DFT results

Li₃PSe₄ (I4̄2m, no. 121) was studied in LDA+U, where its bulk modulus equals 32 GPa.
FrGaO₂ (I4̄2d, no. 122) (under biaxial strain of -3.6% in the (001) plane, other dimensions fixed) was studied in r²SCAN+D3(BJ)-ATM, where its static dielectric constant equals 12.7.
Sn₂TaNbO₇ (Cm, no. 8) (+3% axial strain in the [001] direction) was studied in HSE06, where its calculated band gap equals 2.67 eV.
Within SevenNet-l3i5 (machine-learned potential), In₃Ga₂P₂Sb₃ (R3m, no. 160) (+0.5% axial strain in the [0001] direction) is found to have an energy relative to the unstrained cell of 0.140 meV/atom and a uniaxial stress, positive in tension of 0.303 GPa.
Within r2SCAN, HfZr₂Ru₃ (P4/mmm, no. 123) (-1.5% axial strain in the [001] direction) is found to have a density of states within about 0.2 eV of the Fermi level of 0.247 states/eV per atom, an energy relative to the unstrained cell of 4.247 meV/atom and a uniaxial stress, positive in tension of -5.261 GPa.
Within Tersoff (force field), Si7C (Amm2) (-3% biaxial strain in the (010) plane) is found to have a volume of 16.5 Å³/atom.
HfSn₂S₅Se (P3m1, no. 156) was studied in HSE06+D3(BJ), where its formation energy equals -0.98 eV/atom.
SrAgCu₂ (R3̄m, no. 166) was studied in PBEsol, where its density of states within about 0.2 eV of the Fermi level equals 0.399 states/eV per atom, its mean Fermi velocity equals 7.121 10⁵ m/s, its shear modulus (Hill average) equals 21.01 GPa, its Young's modulus (Hill average) equals 56.07 GPa, its elastic constant C11 equals 123.8 GPa and its elastic constant C12 equals 71.70 GPa.
Within PBEsol, FrAu3S2 (C2/m) is found to have a volume of 29.4 Å³/atom.
InGaTe2S (Cm) was studied in r²SCAN+rVV10, where its hole mass (harmonic mean over directions) equals 0.390 m_e and its energy of mixing from InGaS3 and InGaTe3 in the Cmc21 structure equals 60.84 meV/atom.
Nb₂AlSiGe (Imm2, no. 44) was studied in HSE06, where its formation energy equals -0.37 eV/atom.
CrCu4In (F-43m) was studied in PBEsol, where its bulk modulus equals 133 GPa.
WCo₃In₂ (P4/mmm, no. 123) was studied in r2SCAN, where its formation energy equals 0.27 eV/atom.
Within r²SCAN+D4, RbBe₂F₅ (C2, no. 5) is found to have a static dielectric constant of 4.4.
Mn₂RhB₂ (Cmmm, no. 65) ([010], [001] shear strain component = +4.5%) was studied in r2SCAN, where its magnetic moment equals 1.33 μB/atom.
Na₅CuSbAs (R3m, no. 160) was studied in PBEsol, where its formation energy equals -0.33 eV/atom.
Sr₂Lu₂AgAuS₆ (Amm2, no. 38) was studied in HSE06, where its hole mass (harmonic mean over directions) equals 0.596 m_e, its highest zone-centre vibration of the computed cell equals 313.5 cm⁻¹ and its energy of mixing from SrLuAuS3 and SrLuAgS3 in the Cmcm structure equals -0.681 meV/atom.
Cd2ZnTe3 (P3m1) (+1% biaxial strain in the (0001) plane) was studied in PBEsol, where its volume equals 32.4 Å³/atom.
Within r2SCAN, B20 RuSi (uniaxial ε_[110] = +1%, ε⊥ = 0) is found to have an energy relative to the unstrained cell of 1.566 meV/atom and a uniaxial stress, positive in tension of 3.812 GPa.
Ca2O2BrCl2 (C2/m) was studied in r2SCAN, where its density equals 2.893 g/cm³, its mean distance to the nearest neighbour equals 2.281 Å, its lattice constant a equals 12.84 Å, its lattice constant b equals 4.309 Å, its lattice constant c equals 5.462 Å and its β of the conventional cell equals 92.39 °.
Within PET-OMat-S (machine-learned potential), NiCuAl (Cmcm, no. 63) is found to have a shear modulus (Hill average) of 42.02 GPa, a Young's modulus (Hill average) of 115.3 GPa, a Poisson's ratio (Hill average) of 0.372, a longitudinal speed of sound in a polycrystal of 5.471 km/s, a transverse speed of sound in a polycrystal of 2.468 km/s and an elastic Debye temperature of 362.2 K.
Within HSEsol, InAl2P2As (I-4m2) (-2.4% uniaxial strain along [110]) is found to have a calculated smallest direct gap of 2.367 eV.
Within PET-OMat-S (machine-learned potential), Pt4Pd4MgCd (C2/m) is found to have a formation energy of -0.27 eV/atom.
Within HSE06, BaZrF6 (Cmme) is found to have a formation energy of -4.03 eV/atom.